DFT results

| Compound | Symmetry | Theory | Result |
|---|---|---|---|
| AlB2-type CaGa2 | - | r2SCAN | bulk modulus K 50 GPa |
| SeICl3 | I-43m | r²SCAN+D4 | total magnetic moment per atom 0.00 Bohr magnetons per atom |
| barium tungstate | Cmcm | r2SCAN | calculated direct gap E_g^dir 5.20 eV |
| Rb6V11O28 | P1 | r2SCAN | ρ 3.62 g/cc; formation energy ΔE_cp relative to the most competing phases 37 meV atom⁻¹; atomisation energy per atom 5.57 eV/atom |